r²SCAN predicts that Ag incorporated on the Zn sublattice (Ag_Zn) (next to 2 Ge and 1 Zn) in orthorhombic Zn₃La₂Ge [#25] (1 in every 12 substituted) has a density of states within about 0.4 eV of the Fermi energy of 0.744 states/eV per atom.
r²SCAN gives the (001) surface of SrOsO3 [C2/m] (16.4 Å film) (remark: doubtful: the gap is so narrow that the bands may be crossed or inverted) a computed bandgap energy of 0.09 eV.
vdW-DF2 predicts that the (112̄0) surface of rhombohedral Ge₄C [#166] (5.6 Å thick layer) has a density of states within about 0.2 eV of the Fermi energy of 0.332 states/eV per atom.
PBEsol+SOC predicts that the (0001) surface of hexagonal CuPt₂ [#194] (13.2 Å thick layer) (remark: doubtful: it includes the strain energy of another functional's geometry) has a surface energy per unit area of 1.34 J/m^2.
r²SCAN predicts that Mn incorporated on the Si sublattice (Mn_Si) (site 1 of 7) in 21R-carborundum (14.3% Mn doping) has a total spin magnetic moment of the cell of 2.951 μB and a highest spin moment of any atom of 2.751 μB.
HSE predicts that Hf2Ti2C3N [R-3m] has a density of states within about 0.4 eV of the Fermi energy of 0.179 states/eV per atom.
r²SCAN gives Ag incorporated on the Mn sublattice (Ag_Mn) in tetragonal MnPt [#123] (1 in every 16 substituted) a length of lattice vector a of 2.848 Å, a lattice constant c of 3.668 Å, an average bond length at the dopant site (12 nearest neighbors) of 2.793 Å and a change in average atomic volume of 0.671 %.
GGA-PBEsol gives the (11-20) surface of Ru5Co2 [R-3m] (5.3 Å film) an electron work function of 4.60 eV.
HLE17 gives trigonal Hg₃Cd₃S₄Se₂ [#156] (remark: doubtful) a computed widest gap in the density of states around E_F of 0.613 eV.
r²SCAN gives Ni3Cu5In4 [P-3m1] a formation enthalpy of 0.00 eV per atom.
r2SCAN+rVV10 gives a neutral S vacancy (V_S) (next to 1 Re and 2 W) in orthorhombic ReW₃S₄Se₄ [#25] (supercell size: 24 atoms) (remark: doubtful: the average over energy may be far from the value at the Fermi level itself, and can even change the other way) a density of states within about 0.4 eV of the Fermi energy of 0.162 states/eV per atom.
GGA-PBEsol predicts that cubic InNiCoHf [#216] has a cell volume per atom of 14.7 Å³ per atom.